First-principles data

## Ag2BeGeO4 (space group No. 82)
r²SCAN results
unit-cell parameter a: 4.955 Å
lattice parameter c: 7.670 Å
crystallographic density D_x: 6.374 g cm⁻³
mean nearest-neighbour distance: 1.847 Å